Crystal	Space group	Case	Functional	Remark	γ_surf [J/m²]
RuFe2Ni	P4/mmm	(110) surface, 4.2 Å film	GGA-PBE	-	2.02
ordered Sc0.75Al0.25N(100) surface	I4/mmm	4.4 Å film	r²SCAN	doubtful: it includes the strain energy of another functional's geometry	1.15
Al2Ni(010) surface	P21/m	4.2 Å film	PET-OMat-S (machine-learned potential)	-	1.39
CrB-type YSi(100) surface	Cmcm	8.6 Å film	PET-OMAD-S (machine-learned potential)	-	1.54
ordered Cs0.25K0.75(110) surface	P4/mmm	7.6 Å film	LDA	-	0.21
CrSi2	I4/mmm	(110) surface, 6.5 Å film	r²SCAN	doubtful: it includes the strain energy of another functional's geometry	2.17
GeSe2(110) surface	I-42d	12.8 Å film	LDA	doubtful: it includes the strain energy of another functional's geometry	0.62
rutile GeO2(110) surface	P42/mnm	12.5 Å film	GGA-PBEsol	-	1.02